When the Σ7 (321) twin boundary in B20 CoSi is calculated with GGA-PBEsol (remark: not checked against measurements), the grain boundary energy is 1.454 J/m².
We ran r2SCAN+rVV10 on (0001)-oriented wurtzite Al0.67Sc0.33N between shorted (111)-oriented aluminum electrodes (8 cation planes thick, ordered alloy with zigzag chains of the rarer cation, fcc Al strained to fit the film, abrupt single-domain model, with 1/3 H added for each outermost cation at its top interface, polarized away from the top interface) (remark: not checked against measurements; an electrode reconstructed; an electrode reconstructed in the reference capacitor; includes any change in the interface's reconstruction) and found that its energy change from the stoichiometric interface (relative to H2 at 0 K, uncorrected) is 0.04 eV per H added.
When cubic Hf3N4 (I-43d) is calculated with rev-vdW-DF2 (remark: not checked against measurements), the formation energy is -1.72 eV/atom.
We ran r2SCAN + a Boltzmann-Landauer line model on a polycrystalline C11b WSi2 interconnect line with no liner (AR = 2 (depth/width), T = 295 K, fully diffuse walls (p = 0), grain size equal to line width) (remark: not checked against measurements; some of the line model's inputs missed their lab checks; the comparison may favor copper; the grain boundaries' resistance may depend on the cell; the grain boundaries' resistance may not be converged; another form of a grain boundary would change it) and found that its ratio of its resistance to that of a Cu line with a 2 nm liner (10 nm wide trench) is 10.8, its ratio of its resistance to that of a Cu line with a 2 nm liner (20 nm wide trench) is 16.4 and its ratio of its resistance to that of a Cu line with a 2 nm liner (50 nm wide trench) is 16.3.
We ran r2SCAN+rVV10 on the reaction NH2* + aniline → NHPh* + NH3 on a-Si3N4 slab terminated by NH2 (4.3 nm⁻²) and NH (4.3 nm⁻²) (supercell area of 1.16 nm²) (remark: this method missed its lab check on barriers; its edge-sharing tetrahedra may be unusually reactive; one patch of a glass that a learned potential made; the slab has a lower form) and found that its transition-state energy (relative to the separated reactants) is 0.96 eV.
When the reaction Mo(C6H6)2 → C12H11Mo* + H* (by C-H scission, on the surface's metal atoms) at a full inhibitor layer of acetylacetone (enol) (bound by Hacac → C5H7O2* + ½ H2; 3.4 per nm²), less one molecule per cell, on bare TiN(100) (1.78 nm² cell) is calculated with rev-vdW-DF2//r2SCAN+rVV10 (remark: not checked against measurements; from a constrained structure, not a true saddle; its electronic state is in doubt), the activation barrier (from the adsorbed state) is 3.24 eV.
When a Cl substitutional on As (ClAs) in gallium arsenide (charge state +2) is calculated with HSE (remark: rough, as a distortion around the defect is nearly unstable), the stretching force constant between Cl and Ga (the 4 nearest Ga) is -0.7 eV/Å².
When a P substitutional neighboring H in an interstitial position (P_Ge–H_i) in germanium (at the measured lattice, charge 0, C3v symmetry, local vibrational mode: the 2nd highest of 4, a bend or wag of H across its bond to Ge, 2-fold degenerate) is calculated with r²SCAN (remark: the structure may be metastable in r2SCAN), the share of the mode's kinetic energy (on the defect's H) is 0.99.
When a random distribution of Nb on the Si sublattice of niobium disilicide (P6222, No. 180) (5.8 defects per 100 lattice sites, i.e. 9% of the Si sublattice) is calculated with GGA-PBEsol, the density of states at the Fermi level is 0.41 states/(eV atom).
When the reaction SiHF2* → SiHF* + F* on Si-terminated NiSi2(111) is calculated with rev-vdW-DF2 (remark: this method missed its lab check), the activation barrier from the adsorbed reactant is 0.89 eV.
We ran PW6B95-D3(BJ)//ωB97X-D3(BJ) on the gas-phase abstraction Mo((CH3)3CN)2(N(CH3)2)2 + H → Mo(CH3C(CH2)(CH3)N)((CH3)3CN)(N(CH3)2)2 + H2 (remark: the same calculation in ωB97M-V missed its lab check on activation energies) and found that its activation enthalpy at 298 K (from separated reactants, doublet path) is 30.3 kJ/mol.
When an O atom (of a hydroxyl; neighbours Zn at 2.00 Å (which has 4 O), In at 2.13 Å (6 O), In at 2.22 Å (6 O); H at 1.026 Å; 1.03 Å from the defect) at interstitial H (charge +1; as a hydroxyl; nearest metals Zn at 2.2 Å, Zn at 2.6 Å, In at 2.6 Å, In at 2.7 Å and In at 2.8 Å) in amorphous mixed oxide of indium, gallium and zinc in the atomic proportions 4:2:3 is calculated with LAK on r2SCAN geometries (remark: such values missed their lab check; a learned potential made the glass), the quadrupole coupling C_Q of ¹⁷O is -3.60 MHz and the field-gradient asymmetry η is 0.35.
When LuPd2Si2 (I4/mmm, No. 139) ((100) surface orientation, [010] transport direction, no grain boundaries, purely diffuse surface scattering) is calculated with r2SCAN + a Boltzmann size-effect model (remark: not checked against measurements; its bulk resistivity comes from a calculation that missed its lab check), the square-wire resistivity at 295 K (5 nm wide) is 57.0 μΩ cm, the square-wire resistivity at 295 K (10 nm wide) is 39.1 μΩ cm and the square-wire resistivity at 295 K (20 nm wide) is 30.3 μΩ cm.
We ran harmonic transition-state theory on r2SCAN+rVV10//rev-vdW-DF2 on the reaction MoF4* → MoF3* + F* on Mo/N-terminated β-Mo2N(001) (remark: the same calculation in rev-vdW-DF2 missed its lab check on barriers) and found that its log10 of the backward rate constant in s⁻¹ (300 °C, per site at unit coverages) is 7.6.
When the reaction [C4H9O3P]H* + HfCl4 → [C4H9O3P]HfCl3* + HCl at a full inhibitor layer of butylphosphonic acid (bound by BuPO3H2 + OH* → PC4H10O3* + H2O; 5.4 per nm²), less one molecule per cell, on amorphous Al2O3 with 7.2 OH per nm² (1.11 nm² cell, gas at 10 Pa) is calculated with transition-state theory on r2SCAN+rVV10 (remark: not checked against measurements; one patch of a glass that a learned potential made; the reference layer relaxed to a lower form; the slab has a lower form; with estimated vibrations), the Arrhenius activation energy of the reaction from the adsorbed state (250 °C) is 0.67 eV, the log10 of the prefactor of the reaction from the adsorbed state in s⁻¹ (250 °C) is 13.1, the log10 of the rate constant of the reaction from the adsorbed state in s⁻¹ (250 °C) is 6.6 and the log10 of the reaction probability per collision (250 °C) is -2.6.
We ran DLPNO-CCSD(T)/CBS//B3LYP-D4 plus ωB97M-V/SMD solvation on SiF3–CH3 + OH⁻(aq) (Si–C cleavage, low-k SiCOH cluster model) (microsolvated by 4 extra waters, 1 mol/L etchant, associative route) (remark: this method missed its lab check; the change with temperature is unreliable) and found that its log10 of the Eyring rate per bond in s⁻¹ (80 °C, 1 mol/L of etchant) is -8.7.
We ran r²SCAN on P on Si's site next to interstitial H in zinc-blende SiGe (F-43m) (an ordered alloy, charge 0, C3v symmetry, atom: the defect's P, with 1 H and 4 Ge as neighbours) (remark: may depend on the cell's size and k-points) and found that its on-site force constant (stiffest axis, with all other atoms held) is 15.1 eV/Å², its on-site force constant (middle axis, with all other atoms held) is 15.1 eV/Å² and its on-site force constant (softest axis, with all other atoms held) is 13.1 eV/Å².
We ran harmonic transition-state theory on r2SCAN+rVV10//rev-vdW-DF2 on SiClF2(a) → SiClF(a) + F(a) on NiSi(111)-Ni/Si (remark: the same calculation in rev-vdW-DF2 missed its lab check on barriers) and found that its log10 of the forward rate constant in s⁻¹ (200 °C) is 5.9, its log10 of the forward rate constant in s⁻¹ (300 °C) is 7.0, its log10 of the forward rate constant in s⁻¹ (400 °C) is 7.8 and its log10 of the backward rate constant in s⁻¹ (300 °C, per site at unit coverages) is 3.3.
We ran PBEsol ΔSCF on r2SCAN+rVV10 geometries on a surface Hf atom (bonded to 6 O, and to O of the adsorbate; 1.8 Å below the adsorbate-free surface's top heavy atom) beside intact adsorbed BuPO3H2 on hydroxylated monoclinic HfO2(-111), with 2.3 terminal OH and 2.3 bridging OH per nm² (coverage 0.76 per nm²) (remark: its lab check passed, but had no case like this; its calibration, in a metal, may not carry over; at best metastable, as a reacted form is lower; less sure for a transition metal in a compound) and found that its core-level Hf 4f7/2 binding energy (from the vacuum level of the adsorbate-free surface, calibrated to one measured line) is 21.08 eV.
We ran GGA-PBEsol on magnesium-doped TiO2 anatase with interstitial hydrogen (1 Mg in place of Ti and 2 H_int in 8 formula units) (most favorable arrangement found, P1 symmetry, no external stress, a ≤ b in the ideal anatase frame) (remark: not checked against measurements) and found that its lattice constant a is 3.757 Å, its lattice constant b is 3.757 Å, its lattice constant c is 9.685 Å, its volume per formula unit is 34.17 Å³ and its largest deviation of a cell angle from 90° is 0.3 degrees.
We ran HSE06 on r2SCAN geometries on an O atom (bonded to 3 In and 1 Ga; 2.81 Å from the defect) at an O vacancy holding one H (charge +1; as H on metal; the missing O was bonded to 2 In and 2 Zn; nearest metals Zn at 1.8 Å, In at 2.2 Å, Zn at 2.6 Å, In at 3.1 Å and Ga at 3.1 Å) in amorphous mixed oxide of indium, gallium and zinc in the atomic proportions 3:1:1 (remark: such values missed their lab check; a learned potential made the glass) and found that its quadrupole coupling C_Q of ¹⁷O is 2.10 MHz.
When gaseous SnO2 (name: tin dioxide) is calculated with ωB97M-V//ωB97X-D3(BJ) (remark: not checked against measurements; spin-contaminated), the anion vertical detachment energy is 3.17 eV.
We ran r²SCAN on the asymmetric 33.6° grain boundary (-2 -13 5)/(-3 -3 2) (Σ33) in bcc W (remark: not checked against measurements) and found that its grain boundary energy is 2.71 J/m².
We ran B2GP-PLYP-D3(BJ)//ωB97X-D3(BJ) on the gas-phase ion-pair formation e⁻ + SiCl3(NH2) → SiCl3⁺ + NH2⁻ + e⁻ (remark: not checked against measurements) and found that its thermochemical threshold energy at 0 K is 11.80 eV.